Calculated properties

[RPA@PBEsol//r2SCAN+rVV10] initially unpassivated InP(110) with hydrogen adsorbed to an areal density of 10.9 atoms/nm², reaction 1/2 H2(g) → H(surface), 1.47 nm² cell (remark: r2SCAN+rVV10 missed its lab check on metals; a rebuilt layer, which a real surface needn't reach): mean differential reaction energy over the range from zero to this coverage = -0.02 eV
[HSE06//r2SCAN+rVV10] dimerized Ge(100)-(2×1) surface with one Cl per dimer atom, after 18.8 O/nm² are adsorbed, reaction H2O(g) → O(surface) + H2(g), 1.28 nm² cell (remark: r2SCAN+rVV10 missed its lab check on metals; a rebuilt layer, which a real surface needn't reach): mean differential reaction energy over the range from zero to this coverage = 0.24 eV
[RPBE//r2SCAN+rVV10] O/Ir(100) with 6.8 O atoms nm⁻² adsorbed on the originally clean surface, reaction 1/2 O2(g) → O(surface), 1.18 nm² cell (remark: r2SCAN+rVV10 missed its lab check): mean differential reaction energy over the range from zero to this coverage = -1.66 eV, coverage-averaged reaction energy, 3.4 nm⁻² → this coverage = -1.65 eV
[rev-vdW-DF2//r2SCAN+rVV10] initially unpassivated GaAs(110) with hydrogen adsorbed to an areal density of 1.5 atoms/nm², reaction H(g) → H(surface), 1.35 nm² cell (remark: r2SCAN+rVV10 missed its lab check on metals): mean differential reaction energy over the range from zero to this coverage = -2.43 eV